Relaxed structures from a DFT study of Ta at the coincidence interface of Ir(111) with O-terminated α-quartz SiO2(0001)

They can include metastable forms and reference structures, such as a clean host or a free molecule. Learned potentials proposed many of the starting structures, and made any amorphous part.

A periodic cell (Ir77O48Si20Ta), relaxed in r2SCAN with the first 25 atoms held:
146
Lattice="9.5154 2.3545 0 -6.7967 7.0634 0 0.8996 0.0481 23.8872" pbc="T T T"
Ir -0.681 1.996 0.01
Ir 1.991 2.03 0.013
Ir 4.711 2.02 0.024
Ir 7.373 2.006 0.012
Ir -2.09 4.313 0.049
Ir -0.788 6.667 0.036
Ir 4.712 6.738 0.035
Ir 0.621 4.396 0.058
Si 3.661 5.939 20.969
Si 1.976 1.242 21.064
Si 6.921 3.018 21.11
Si -1.114 5.531 21.125
O 3.867 4.544 21.793
O -5.101 6.904 21.824
O 6.925 4.425 21.892
O 2.847 6.952 21.947
O -1.066 4.178 21.991
O 1.692 2.418 22.22
O -1.355 6.789 22.16
O 6.952 1.861 22.285
Ir 4.201 4.455 23.779
Ir -5.232 6.776 23.821
Ir 6.935 4.45 23.862
Ir -2.529 6.747 23.866
Ir 2.864 6.812 23.873
Ir 3.342 1.251 2.14
Ir 4.692 3.609 2.119
Ir 7.426 3.607 2.118
Ir -4.814 5.971 2.139
Ir 0.628 5.966 2.127
Ir 1.993 8.317 2.12
Ir 0.631 1.23 2.193
Ir -0.73 3.587 2.202
Ir 2.01 3.607 2.186
Ir -2.108 5.928 2.212
Ir 6.045 5.939 2.174
Ir 3.331 5.958 2.154
Ir -0.735 8.302 2.227
Ir -2.096 2.803 4.366
Ir 0.633 2.805 4.399
Ir 3.347 2.8 4.375
Ir 6.063 2.802 4.39
Ir 8.783 2.806 4.369
Ir 4.698 5.148 4.386
Ir -3.457 5.165 4.395
Ir -0.734 5.152 4.382
Ir 1.989 5.159 4.394
Ir -4.82 7.51 4.38
Ir -2.084 7.512 4.415
Ir 0.634 7.511 4.381
Ir 3.343 7.501 4.398
Ir -0.733 2.012 6.624
Ir 1.994 2.002 6.602
Ir 4.708 2.023 6.619
Ir 7.42 2.022 6.627
Ir -2.081 4.361 6.626
Ir 0.633 4.375 6.62
Ir 3.356 4.373 6.619
Ir 6.059 4.378 6.598
Ir -6.175 6.718 6.598
Ir -3.439 6.723 6.623
Ir -0.731 6.747 6.59
Ir 1.983 6.716 6.621
Ir 4.719 6.731 6.592
Ir 0.63 1.239 8.784
Ir -0.744 3.583 8.827
Ir 4.683 3.573 8.836
Ir 7.434 3.576 8.828
Ir -4.816 5.948 8.765
Ir -2.099 5.948 8.838
Ir 0.655 5.921 8.845
Ir 6.1 5.939 8.833
Ir 3.341 1.224 8.875
Ir 1.977 3.587 8.864
Ir 3.344 5.9 8.873
Ir 1.994 8.238 8.854
Ir -0.731 8.255 8.874
Ir 8.782 2.742 10.95
Ir 1.93 0.522 10.969
Ir 3.358 2.809 11.009
Ir 6.095 2.797 10.958
Ir 0.558 2.872 10.984
Ir 4.786 5.093 10.987
Ir -3.496 5.245 10.956
Ir -0.767 5.183 10.955
Ir 3.386 7.491 10.972
Ir -2.066 7.497 11.058
Ir 0.662 7.494 11.072
Ir -2.057 2.861 11.245
Ta 2.032 5.13 11.251
O 0.338 0.262 12.692
O 4.844 7.622 12.698
O -0.594 2.714 12.819
O 5.941 5.245 12.799
O 3.307 2.789 12.976
O -2.117 7.581 13.028
O 1.888 5.178 13.099
O 0.701 7.532 13.074
Si -0.201 1.395 13.745
Si 4.304 1.867 13.85
Si 5.456 6.521 13.752
Si 0.955 6.215 13.964
O 5.595 2.75 14.285
O -0.372 5.377 14.333
O 8.128 3.154 14.642
O -2.909 4.883 14.62
O 1.024 1.824 14.676
O 4.316 5.932 14.704
O 3.572 1.428 15.226
O 1.803 6.543 15.294
Si 6.734 2.874 15.417
Si -1.521 5.117 15.43
Si 2.07 1.274 15.767
Si 3.195 5.935 15.856
O -5.014 6.79 16.13
O -1.272 3.756 16.27
O -0.065 8.586 16.3
O 6.508 4.128 16.428
O 2.986 4.428 16.384
O -1.493 6.348 16.482
O 1.87 2.147 17.104
O 3.644 6.873 17.074
Si 7.397 5.178 17.292
Si -0.675 7.483 17.317
Si 4.018 8.38 17.473
Si 2.422 3.565 17.635
O 0.589 6.872 18.132
O 2.754 9.152 18.095
O -1.062 2.09 18.247
O 6.395 6.042 18.209
O 1.204 4.35 18.348
O -1.742 8.133 18.342
O -4.332 5.975 18.587
O 3.626 3.279 18.663
Si 9.194 3.302 19.089
Si 1.216 5.768 19.135
Si -3.524 4.784 19.326
Si 4.438 2.108 19.414
O 2.751 5.96 19.614
O 0.984 1.537 19.827
O -2.207 5.462 19.954
O 8.224 2.729 20.23
O 5.64 2.83 20.185
O 3.482 1.361 20.487
O 0.33 5.753 20.469
O 5.12 6.478 20.508

A periodic cell (Ir77O48Si20Ta), relaxed in r2SCAN with the first 25 atoms held:
146
Lattice="9.5154 2.3545 0 -6.7967 7.0634 0 0.8996 0.0481 23.8872" pbc="T T T"
Ir -0.681 1.996 0.01
Ir 1.991 2.03 0.013
Ir 4.711 2.02 0.024
Ir 7.373 2.006 0.012
Ir -2.09 4.313 0.049
Ir -0.788 6.667 0.036
Ir 4.712 6.738 0.035
Ir 0.621 4.396 0.058
Si 3.661 5.939 20.969
Si 1.976 1.242 21.064
Si 6.921 3.018 21.11
Si -1.114 5.531 21.125
O 3.867 4.544 21.793
O -5.101 6.904 21.824
O 6.925 4.425 21.892
O 2.847 6.952 21.947
O -1.066 4.178 21.991
O 1.692 2.418 22.22
O -1.355 6.789 22.16
O 6.952 1.861 22.285
Ir 4.201 4.455 23.779
Ir -5.232 6.776 23.821
Ir 6.935 4.45 23.862
Ir -2.529 6.747 23.866
Ir 2.864 6.812 23.873
Ir 3.338 1.256 2.139
Ir 4.689 3.609 2.122
Ir 7.425 3.61 2.122
Ir -4.815 5.971 2.139
Ir 0.634 5.968 2.131
Ir 1.992 8.32 2.119
Ir 0.629 1.234 2.193
Ir -0.733 3.598 2.208
Ir 1.999 3.604 2.193
Ir -2.107 5.933 2.212
Ir 6.042 5.94 2.174
Ir 3.33 5.959 2.152
Ir -0.735 8.308 2.232
Ir -2.104 2.805 4.37
Ir 0.632 2.806 4.401
Ir 3.346 2.803 4.382
Ir 6.059 2.806 4.404
Ir 8.779 2.806 4.375
Ir -3.457 5.173 4.392
Ir -0.74 5.164 4.385
Ir 1.99 5.164 4.394
Ir 4.7 5.154 4.392
Ir -4.82 7.51 4.377
Ir -2.094 7.525 4.415
Ir 0.628 7.523 4.385
Ir 3.345 7.507 4.408
Ir -0.719 2.036 6.593
Ir 1.994 2.026 6.627
Ir 4.706 2.03 6.634
Ir 7.415 2.039 6.641
Ir -2.096 4.366 6.631
Ir 0.624 4.382 6.615
Ir 3.33 4.393 6.592
Ir 6.057 4.378 6.617
Ir -6.178 6.736 6.609
Ir -3.441 6.732 6.633
Ir -0.725 6.723 6.583
Ir 1.975 6.734 6.623
Ir 4.702 6.73 6.622
Ir 0.613 1.255 8.784
Ir -0.758 3.592 8.817
Ir 0.629 5.948 8.835
Ir 6.087 5.943 8.826
Ir -4.821 5.958 8.778
Ir 3.339 1.24 8.885
Ir 1.975 3.586 8.88
Ir 4.713 3.567 8.873
Ir 7.407 3.581 8.895
Ir 3.342 5.905 8.878
Ir -2.095 5.96 8.854
Ir -0.743 8.311 8.907
Ir 1.972 8.273 8.86
Ir 1.951 0.498 10.98
Ir 8.795 2.738 10.977
Ir 3.331 2.808 11.029
Ir 0.552 2.858 10.982
Ir 2.01 5.14 11.022
Ir -3.484 5.211 10.974
Ir -0.754 5.212 10.958
Ir 4.773 5.159 10.976
Ir 3.375 7.519 10.973
Ta 6.107 2.809 11.066
Ir -2.115 7.53 11.065
Ir 0.63 7.507 11.06
Ir -2.064 2.814 11.299
O 0.408 0.277 12.695
O 4.877 7.559 12.716
O -0.571 2.725 12.83
O 5.955 5.162 12.813
O 3.335 2.801 12.994
O 1.972 5.141 12.966
O -2.189 7.539 13.05
O 0.691 7.476 13.047
Si -0.149 1.403 13.744
Si 1.019 6.109 13.847
Si 5.495 6.464 13.764
Si 4.296 1.841 13.866
O 5.675 2.673 14.172
O -0.319 5.294 14.271
O 8.175 3.133 14.615
O -2.853 4.829 14.602
O 1.063 1.84 14.685
O 4.38 5.864 14.731
O 1.835 6.461 15.201
O 3.605 1.476 15.279
Si 6.769 2.858 15.369
Si -1.456 5.087 15.39
Si 2.09 1.282 15.793
Si 3.207 5.895 15.83
O -4.994 6.793 16.125
O -1.226 3.749 16.276
O 6.524 4.138 16.344
O -0.053 8.601 16.288
O 2.995 4.402 16.397
O -1.441 6.346 16.412
O 3.619 6.871 17.035
O 1.864 2.137 17.135
Si 7.41 5.161 17.259
Si -0.661 7.477 17.287
Si 4.026 8.361 17.456
Si 2.425 3.557 17.654
O 0.598 6.867 18.111
O 2.774 9.129 18.104
O -1.07 2.042 18.212
O 6.405 6.008 18.193
O -1.74 8.115 18.315
O 1.208 4.345 18.362
O -4.314 5.94 18.557
O 3.635 3.267 18.672
Si 9.199 3.285 19.084
Si 1.217 5.773 19.132
Si -3.513 4.755 19.31
Si 4.445 2.084 19.405
O 2.751 5.966 19.613
O 0.979 1.538 19.828
O -2.201 5.439 19.947
O 8.225 2.729 20.23
O 5.646 2.802 20.181
O 3.481 1.341 20.475
O 0.326 5.77 20.463
O 5.123 6.463 20.494

A periodic cell (Ir78O48Si20Ta), relaxed in r2SCAN with the first 25 atoms held:
147
Lattice="9.5154 2.3545 0 -6.7967 7.0634 0 0.8996 0.0481 23.8872" pbc="T T T"
Ir -0.681 1.996 0.01
Ir 1.991 2.03 0.013
Ir 4.711 2.02 0.024
Ir 7.373 2.006 0.012
Ir -2.09 4.313 0.049
Ir -0.788 6.667 0.036
Ir 4.712 6.738 0.035
Ir 0.621 4.396 0.058
Si 3.661 5.939 20.969
Si 1.976 1.242 21.064
Si 6.921 3.018 21.11
Si -1.114 5.531 21.125
O 3.867 4.544 21.793
O -5.101 6.904 21.824
O 6.925 4.425 21.892
O 2.847 6.952 21.947
O -1.066 4.178 21.991
O 1.692 2.418 22.22
O -1.355 6.789 22.16
O 6.952 1.861 22.285
Ir 4.201 4.455 23.779
Ir -5.232 6.776 23.821
Ir 6.935 4.45 23.862
Ir -2.529 6.747 23.866
Ir 2.864 6.812 23.873
Ir 3.329 1.262 2.132
Ir 4.678 3.62 2.11
Ir 7.417 3.609 2.115
Ir -4.824 5.974 2.127
Ir 0.617 5.973 2.123
Ir 3.326 5.962 2.145
Ir 1.983 8.327 2.109
Ir 0.622 1.239 2.187
Ir -0.741 3.593 2.197
Ir 1.998 3.615 2.177
Ir -2.117 5.935 2.204
Ir 6.039 5.946 2.165
Ir -0.75 8.313 2.221
Ir 1.962 0.456 4.366
Ir -2.12 2.816 4.352
Ir 0.614 2.818 4.384
Ir 3.325 2.81 4.359
Ir 6.04 2.81 4.38
Ir 8.761 2.818 4.352
Ir -3.48 5.184 4.373
Ir -0.757 5.171 4.371
Ir 1.968 5.176 4.372
Ir 4.673 5.165 4.373
Ir -2.109 7.529 4.399
Ir 0.606 7.523 4.361
Ir 3.32 7.518 4.386
Ir -0.773 2.033 6.594
Ir 1.96 2.047 6.603
Ir 4.671 2.048 6.606
Ir 7.383 2.05 6.609
Ir -2.132 4.384 6.593
Ir 0.592 4.399 6.586
Ir 3.321 4.396 6.601
Ir 6.022 4.393 6.564
Ir -6.207 6.738 6.566
Ir 1.958 6.747 6.588
Ir 4.679 6.742 6.589
Ir -3.494 6.755 6.592
Ir -0.761 6.757 6.596
Ir 0.593 1.246 8.73
Ir -0.766 3.625 8.758
Ir 1.96 3.62 8.807
Ir 4.653 3.599 8.797
Ir 7.406 3.619 8.81
Ir -4.859 5.97 8.774
Ir -2.167 5.991 8.799
Ir 0.584 5.984 8.786
Ir 3.278 5.967 8.84
Ir 6.025 5.989 8.788
Ir 1.921 8.321 8.793
Ir 3.295 1.258 8.88
Ir -0.786 8.299 8.852
Ir 1.879 0.517 10.944
Ir 0.557 2.843 10.914
Ir 6.049 2.887 10.944
Ir -0.805 5.193 10.913
Ir 4.683 5.184 10.937
Ir 3.294 7.504 10.92
Ir -2.153 2.821 10.983
Ir 3.317 2.856 11.031
Ir 8.728 2.857 10.953
Ir -3.528 5.198 10.956
Ir 1.946 5.187 11.014
Ir 0.588 7.547 11.029
Ir -2.115 7.559 11.032
O 9.916 2.415 12.633
O -3.99 5.443 12.868
O 3.415 2.901 13.025
O -2.038 7.684 13.004
Ta -0.382 3.965 13.124
O 1.427 4.997 13.083
O 0.764 7.601 13.066
O -2.195 3.66 13.706
Si 4.49 1.995 13.824
O 0.361 2.431 13.846
Si 1.073 6.339 13.96
Si 0.243 0.828 14.057
Si -3.513 4.572 14.105
O 5.83 2.863 14.209
O -0.321 5.554 14.604
O 4.772 6.05 14.689
O 8.378 2.904 14.798
O 1.505 0.477 14.972
O 2.155 6.585 15.1
O 3.926 1.567 15.29
O -2.915 5.538 15.276
Si 6.897 2.896 15.424
Si 3.585 6.211 15.78
Si -1.429 5.348 15.855
Si 2.507 1.276 15.963
O -0.009 8.621 16.315
O -1.241 3.849 16.394
O 6.672 4.157 16.428
O 1.896 2.673 16.52
O 3.422 4.824 16.565
O 3.933 7.437 16.738
O -1.105 6.362 17
O -4.144 7.33 17.199
Si 7.378 5.268 17.373
Si 2.514 3.834 17.468
Si -0.444 7.711 17.556
Si -5.301 6.321 17.704
O 9.615 2.392 17.943
O 1.252 4.638 18.098
O 6.278 6.147 18.177
O 0.876 7.261 18.373
O 5.202 1.272 18.454
O -1.144 2.28 18.454
O 3.471 3.229 18.615
Si 9.163 3.409 19.114
O -4.693 5.818 19.091
Si 1.286 5.893 19.132
Si 4.401 2.227 19.465
Si -3.577 4.727 19.476
O 2.836 5.943 19.586
O 0.966 1.592 19.855
O -2.235 5.457 19.971
O 8.186 2.69 20.169
O 5.57 2.992 20.247
O 0.316 5.709 20.392
O 3.48 1.387 20.49
O 5.221 6.296 20.67

A slab (Ir77O48Si20Ta), relaxed in r2SCAN with the first 25 atoms held:
146
Lattice="9.5154 2.3545 0 -6.7967 7.0634 0 0 0 35.48" pbc="T T F"
Si 3.661 5.939 15.06
Si 1.976 1.242 15.155
Si 6.921 3.018 15.202
Si -1.114 5.531 15.216
O 3.867 4.544 15.885
O -5.101 6.904 15.916
O 6.925 4.425 15.984
O 2.847 6.952 16.038
O -1.066 4.178 16.082
O 1.692 2.418 16.311
O -1.355 6.789 16.251
O 6.952 1.861 16.377
Ir 4.201 4.455 17.87
Ir -5.232 6.776 17.913
Ir 0.219 2.044 17.989
Ir 2.89 2.078 17.992
Ir 5.61 2.068 18.002
Ir 8.272 2.054 17.991
Ir -3.903 4.432 18.013
Ir -1.19 4.361 18.028
Ir 1.52 4.444 18.036
Ir 6.935 4.45 17.953
Ir -2.529 6.747 17.958
Ir 0.112 6.715 18.015
Ir 2.864 6.812 17.964
O -1.04 1.633 6.5
O 3.728 2.914 6.501
O -4.231 4.859 6.527
O 0.681 6.342 6.507
O -1.399 2.83 7.514
O -4.854 6.009 7.457
O 0.126 7.46 7.522
O 3.145 3.933 7.604
Si -0.587 1.526 8.051
Si 4.142 2.726 8.055
Si -3.88 4.879 8.108
Si 0.962 6.186 8.093
O 0.942 1.608 8.489
O 5.608 3.059 8.579
O -2.447 5.326 8.646
O 2.395 6.425 8.742
O 3.527 1.544 8.962
O 0.173 5.121 9.007
O 8.186 2.908 9.092
O 4.988 6.158 9.127
Si 2.06 1.34 9.616
Si 6.706 2.781 9.725
Si -1.277 5.022 9.711
Si 3.525 6.044 9.822
O -4.831 6.915 10.245
O -1.456 3.534 10.308
O -0.256 8.361 10.318
O 3.297 4.566 10.438
O 1.864 2.392 10.827
O 6.532 3.852 10.932
O -1.368 6.075 10.933
O 3.447 7.107 11.033
Si -2.211 2.788 11.53
Si -5.529 6.185 11.521
Si -0.684 7.406 11.543
Si 2.509 3.678 11.554
O -6.774 7.064 12.049
O 1.281 4.5 12.218
O -3.248 3.761 12.28
O 0.669 7.039 12.353
O -1.776 8.105 12.489
O -1.098 2.329 12.596
O 3.568 3.219 12.68
O -4.462 6.012 12.726
Si -0.341 1.057 13.213
Si 1.255 5.793 13.2
Si -3.583 4.847 13.436
Si 4.417 2.132 13.512
O 2.785 5.936 13.696
O 1.009 1.569 13.916
O -2.246 5.497 14.062
O 8.233 2.719 14.317
O 5.637 2.868 14.255
O 0.323 5.649 14.5
O 3.489 1.397 14.612
O 5.119 6.504 14.638
Ir -1.187 1.298 20.095
Ir 4.239 1.305 20.114
Ir 5.589 3.657 20.105
Ir -3.913 6.013 20.118
Ir 1.525 6.016 20.108
Ir 4.231 6.009 20.134
Ir 2.893 8.371 20.093
Ir 1.533 1.279 20.178
Ir -2.568 3.63 20.155
Ir 0.165 3.638 20.185
Ir 2.902 3.656 20.168
Ir -1.208 5.982 20.188
Ir 0.159 8.353 20.215
Ir 0.173 0.504 22.337
Ir 4.232 2.856 22.339
Ir 0.163 5.19 22.349
Ir -1.205 2.847 22.355
Ir 6.96 2.846 22.383
Ir 1.529 2.85 22.388
Ir -2.558 5.216 22.377
Ir 2.89 5.214 22.369
Ir 5.598 5.199 22.377
Ir -3.916 7.551 22.364
Ir -1.189 7.564 22.393
Ir 1.525 7.559 22.358
Ir 4.239 7.555 22.384
Ir 0.165 2.071 24.604
Ir 2.881 2.065 24.611
Ir 5.607 2.066 24.605
Ir 8.317 2.071 24.597
Ir -3.916 4.42 24.61
Ir -1.197 4.418 24.61
Ir 1.528 4.42 24.604
Ir 4.241 4.42 24.609
Ir 6.961 4.416 24.601
Ir -5.273 6.776 24.603
Ir -2.553 6.778 24.605
Ir 0.165 6.78 24.595
Ir 2.879 6.78 24.599
Ir -1.194 1.272 26.808
Ir 1.492 1.282 26.812
Ir 4.255 1.29 26.806
Ir -2.568 3.611 26.804
Ir 2.9 3.612 26.815
Ir 5.611 3.63 26.814
Ir 0.179 3.666 26.805
Ir -3.884 5.996 26.812
Ir -1.19 6.008 26.814
Ir 1.512 6.003 26.799
Ir 4.219 6.017 26.821
Ir 2.869 8.345 26.808
Ta 0.165 8.348 26.894
Ir 0.154 0.496 28.991
Ir 4.255 2.844 28.99
Ir 6.962 2.845 29.027
Ir -1.187 2.868 28.965
Ir 1.524 2.858 28.974
Ir -2.559 5.194 28.974
Ir 0.169 5.217 28.988
Ir 2.89 5.193 28.97
Ir 5.595 5.226 28.974
Ir -3.93 7.56 28.968
Ir -1.184 7.569 29.026
Ir 1.516 7.568 29.024
Ir 4.261 7.567 28.978

A slab (Ir77O48Si20Ta), relaxed in r2SCAN with the first 25 atoms held:
146
Lattice="9.5154 2.3545 0 -6.7967 7.0634 0 0 0 35.48" pbc="T T F"
Si 3.661 5.939 15.06
Si 1.976 1.242 15.155
Si 6.921 3.018 15.202
Si -1.114 5.531 15.216
O 3.867 4.544 15.885
O -5.101 6.904 15.916
O 6.925 4.425 15.984
O 2.847 6.952 16.038
O -1.066 4.178 16.082
O 1.692 2.418 16.311
O -1.355 6.789 16.251
O 6.952 1.861 16.377
Ir 4.201 4.455 17.87
Ir -5.232 6.776 17.913
Ir 0.219 2.044 17.989
Ir 2.89 2.078 17.992
Ir 5.61 2.068 18.002
Ir 8.272 2.054 17.991
Ir -3.903 4.432 18.013
Ir -1.19 4.361 18.028
Ir 1.52 4.444 18.036
Ir 6.935 4.45 17.953
Ir -2.529 6.747 17.958
Ir 0.112 6.715 18.015
Ir 2.864 6.812 17.964
O -1.04 1.632 6.499
O 3.728 2.915 6.501
O -4.23 4.86 6.526
O 0.681 6.341 6.508
O -1.399 2.83 7.514
O -4.853 6.009 7.457
O 0.126 7.46 7.522
O 3.144 3.933 7.604
Si -0.587 1.526 8.05
Si 4.141 2.726 8.055
Si -3.879 4.879 8.108
Si 0.962 6.186 8.093
O 0.942 1.608 8.489
O 5.608 3.059 8.579
O -2.447 5.326 8.646
O 2.395 6.426 8.742
O 3.526 1.544 8.962
O 0.173 5.121 9.008
O 8.185 2.908 9.091
O 4.988 6.157 9.126
Si 2.059 1.34 9.616
Si 6.705 2.781 9.725
Si -1.277 5.021 9.711
Si 3.525 6.044 9.822
O -4.831 6.915 10.245
O -1.457 3.534 10.309
O -0.256 8.361 10.317
O 3.297 4.565 10.437
O 1.864 2.392 10.827
O 6.532 3.852 10.931
O -1.367 6.075 10.933
O 3.448 7.106 11.033
Si -2.211 2.787 11.53
Si -5.529 6.185 11.521
Si -0.684 7.406 11.543
Si 2.509 3.678 11.554
O -6.774 7.064 12.049
O 1.282 4.5 12.217
O -3.248 3.761 12.28
O 0.668 7.039 12.353
O -1.776 8.105 12.489
O -1.098 2.329 12.596
O 3.567 3.22 12.68
O -4.462 6.012 12.726
Si -0.341 1.057 13.213
Si 1.255 5.793 13.2
Si -3.583 4.847 13.436
Si 4.417 2.132 13.512
O 2.784 5.936 13.696
O 1.009 1.568 13.916
O -2.246 5.497 14.062
O 8.233 2.719 14.317
O 5.637 2.868 14.254
O 0.323 5.649 14.5
O 3.489 1.397 14.611
O 5.119 6.504 14.638
Ir -1.185 1.297 20.096
Ir 4.238 1.307 20.115
Ir 5.588 3.658 20.105
Ir -3.907 6.013 20.121
Ir 1.523 6.013 20.11
Ir 4.229 6.014 20.137
Ir 2.892 8.372 20.094
Ir 1.534 1.28 20.175
Ir -2.571 3.624 20.157
Ir 0.167 3.636 20.183
Ir 2.901 3.655 20.164
Ir -1.206 5.982 20.188
Ir 0.159 8.353 20.213
Ir 0.164 0.499 22.355
Ir -1.198 2.846 22.352
Ir 1.529 2.849 22.392
Ir 4.24 2.849 22.355
Ir 6.961 2.848 22.381
Ir -2.558 5.214 22.371
Ir 0.164 5.202 22.366
Ir 2.887 5.208 22.366
Ir 5.597 5.198 22.372
Ir -3.918 7.556 22.361
Ir -1.191 7.564 22.392
Ir 1.525 7.557 22.355
Ir 4.239 7.554 22.379
Ir 0.169 2.067 24.607
Ir 2.881 2.07 24.614
Ir 5.598 2.071 24.612
Ir 8.323 2.071 24.604
Ir -3.916 4.419 24.597
Ir -1.212 4.427 24.573
Ir 1.522 4.416 24.609
Ir 4.258 4.427 24.573
Ir 6.972 4.42 24.598
Ir -5.275 6.757 24.568
Ir -2.563 6.784 24.602
Ir 0.164 6.772 24.604
Ir 2.878 6.766 24.597
Ir -1.187 1.288 26.815
Ir 4.234 1.286 26.813
Ir -2.559 3.641 26.793
Ir 5.597 3.648 26.797
Ir -3.917 5.988 26.799
Ir -1.2 5.985 26.796
Ir 1.525 5.985 26.807
Ir 4.242 5.992 26.808
Ir 0.165 8.346 26.828
Ir 2.892 8.346 26.789
Ir 1.525 1.299 26.856
Ir 0.178 3.627 26.85
Ir 2.868 3.63 26.861
Ir 0.13 0.494 28.989
Ir -1.224 2.84 28.986
Ir 4.266 2.823 28.99
Ir 6.983 2.858 28.992
Ir -2.534 5.184 28.976
Ir 0.179 5.237 28.988
Ir 2.886 5.239 28.991
Ir 5.572 5.204 28.978
Ir -3.888 7.541 28.989
Ir 1.518 7.54 28.989
Ir -1.209 7.576 28.99
Ir 4.254 7.59 28.979
Ta 1.524 2.853 29.052

A slab (Ir78O48Si20Ta), relaxed in r2SCAN with the first 25 atoms held:
147
Lattice="9.5154 2.3545 0 -6.7967 7.0634 0 0 0 35.48" pbc="T T F"
Si 3.661 5.939 15.06
Si 1.976 1.242 15.155
Si 6.921 3.018 15.202
Si -1.114 5.531 15.216
O 3.867 4.544 15.885
O -5.101 6.904 15.916
O 6.925 4.425 15.984
O 2.847 6.952 16.038
O -1.066 4.178 16.082
O 1.692 2.418 16.311
O -1.355 6.789 16.251
O 6.952 1.861 16.377
Ir 4.201 4.455 17.87
Ir -5.232 6.776 17.913
Ir 0.219 2.044 17.989
Ir 2.89 2.078 17.992
Ir 5.61 2.068 18.002
Ir 8.272 2.054 17.991
Ir -3.903 4.432 18.013
Ir -1.19 4.361 18.028
Ir 1.52 4.444 18.036
Ir 6.935 4.45 17.953
Ir -2.529 6.747 17.958
Ir 0.112 6.715 18.015
Ir 2.864 6.812 17.964
O -1.038 1.634 6.5
O 3.728 2.914 6.5
O -4.231 4.865 6.528
O 0.682 6.342 6.507
O -1.4 2.83 7.515
O -4.855 6.012 7.461
O 0.127 7.461 7.521
O 3.146 3.934 7.602
Si -0.587 1.526 8.051
Si 4.142 2.727 8.054
Si -3.88 4.882 8.109
Si 0.962 6.187 8.093
O 0.942 1.609 8.49
O 5.608 3.059 8.578
O -2.448 5.329 8.648
O 2.395 6.426 8.743
O 3.526 1.545 8.961
O 0.173 5.122 9.007
O 8.185 2.907 9.091
O 4.988 6.158 9.126
Si 2.059 1.341 9.617
Si 6.705 2.781 9.725
Si -1.278 5.022 9.711
Si 3.526 6.044 9.822
O -4.83 6.917 10.246
O -1.457 3.534 10.308
O -0.256 8.36 10.317
O 3.299 4.566 10.438
O 1.865 2.394 10.828
O 6.532 3.852 10.931
O -1.367 6.075 10.935
O 3.448 7.108 11.033
Si -2.211 2.788 11.53
Si -5.529 6.186 11.521
Si -0.685 7.407 11.543
Si 2.509 3.68 11.555
O -6.774 7.065 12.05
O 1.281 4.503 12.216
O -3.248 3.761 12.28
O 0.667 7.042 12.355
O -1.779 8.107 12.486
O -1.097 2.33 12.595
O 3.566 3.221 12.682
O -4.462 6.012 12.727
Si -0.341 1.058 13.213
Si 1.255 5.794 13.2
Si -3.583 4.847 13.437
Si 4.417 2.133 13.512
O 2.784 5.937 13.696
O 1.009 1.569 13.916
O -2.246 5.497 14.062
O 8.233 2.719 14.317
O 5.638 2.868 14.254
O 0.323 5.647 14.5
O 3.489 1.397 14.611
O 5.119 6.504 14.638
Ir -1.187 1.299 20.098
Ir 4.239 1.302 20.116
Ir 5.587 3.66 20.107
Ir -3.911 6.013 20.118
Ir 1.522 6.013 20.11
Ir 4.23 6.011 20.135
Ir 2.892 8.37 20.095
Ir 1.533 1.279 20.174
Ir -2.567 3.634 20.155
Ir 0.162 3.637 20.184
Ir 2.902 3.655 20.163
Ir -1.21 5.978 20.193
Ir 0.157 8.353 20.212
Ir 0.163 0.499 22.352
Ir -1.205 2.844 22.354
Ir 1.53 2.85 22.38
Ir 6.959 2.847 22.38
Ir 4.24 2.851 22.353
Ir -2.56 5.213 22.39
Ir 0.166 5.2 22.366
Ir 2.889 5.208 22.362
Ir 5.591 5.197 22.375
Ir -3.921 7.558 22.36
Ir -1.188 7.564 22.395
Ir 1.527 7.556 22.354
Ir 4.237 7.555 22.383
Ir 0.166 2.065 24.597
Ir 2.884 2.062 24.605
Ir 5.599 2.069 24.608
Ir 8.319 2.072 24.599
Ir -3.911 4.425 24.599
Ir -1.207 4.419 24.596
Ir 1.517 4.421 24.6
Ir 4.244 4.422 24.603
Ir 6.971 4.426 24.585
Ir -5.277 6.762 24.584
Ir -2.556 6.766 24.597
Ir 0.157 6.782 24.59
Ir 2.88 6.774 24.596
Ir -1.196 1.286 26.799
Ir 1.534 1.287 26.797
Ir 4.234 1.29 26.795
Ir -2.565 3.634 26.814
Ir 0.175 3.638 26.795
Ir 2.881 3.635 26.812
Ir 5.588 3.647 26.794
Ir -3.921 5.998 26.822
Ir -1.185 5.99 26.817
Ir 1.521 5.981 26.785
Ir 4.233 5.978 26.81
Ir 2.881 8.343 26.797
Ir 0.16 8.35 26.819
Ir 0.159 0.482 28.973
Ir -1.21 2.844 28.977
Ir 6.975 2.863 28.981
Ir -2.553 5.212 28.976
Ir 0.144 5.205 28.979
Ir 5.617 5.223 28.985
Ir -3.906 7.542 28.984
Ir -1.19 7.544 28.982
Ir 1.516 7.572 28.976
Ir 4.243 7.574 28.983
Ir 1.432 2.791 29.092
Ir 4.339 2.804 29.087
Ir 2.875 5.315 29.091
Ta 2.882 3.631 30.794
